First-principles data

With HSE06, we obtain for Sc6Ru3Ir2 in Immm a calculated band gap of 0.0 eV.
Calculations on KAlSeS in P-1 (71% unlike-species pairs, P-1 ordering) with PBE0 yield a calculated band gap of 4.8 eV.
With PBEsol, we obtain for Pt2Ni3IrAl6 in Amm2 a calculated band gap of 0.0 eV.
With LDA, we obtain for Rn in Im-3m a calculated band gap of 4.4 eV.
With r2SCAN+rVV10, we obtain for PdO2F2 in P-1 a calculated band gap of 1.1 eV.
With r2SCAN+rVV10, we obtain for SrCaNi2Al6 in Amm2 (in the unit cell of SrCaPt2Al6) a calculated band gap of 0.0 eV.
With evGW@r2SCAN, we obtain for RbCdCl2Br in P4/mmm (in the unit cell of CsCdCl2Br) a calculated band gap of 4.1 eV.
Calculations on LaAlC in Cmcm with HISS yield a calculated band gap of 0.0 eV.
Calculations on Ga4Se3S in P63mc (at 3 GPa) with HSE06+D3 yield a calculated band gap of 1.7 eV.
Calculations on Ca2SSe in I-42d with r2SCAN yield a calculated band gap of 3.7 eV.
Calculations on C14H12CoN2O10 in P-1 (pressure: 4 GPa) with PBEsol+SOC yield a calculated band gap of 0.0 eV.
Calculations on CH3Cl in Cmc21 (at 4.5 GPa) with optB88-vdW yield a calculated band gap of 5.2 eV.
Calculations on Ba5Sb2OSe in P4/mmm with PBEsol+D3(BJ) yield a calculated band gap of 0.7 eV.
Calculations on BaLaMn2S5 in P4/mmm (+1.5% biaxial strain in the (001) plane, other dimensions held) with vdW-DF-cx yield a calculated band gap of 0.0 eV.
With PBEsol, we obtain for Pb2TiO4 in I4/mmm a calculated band gap of 1.3 eV.
With HSE06, we obtain for Pd7Pb in Fm-3m (pressure: 4 GPa) a calculated band gap of 0.0 eV.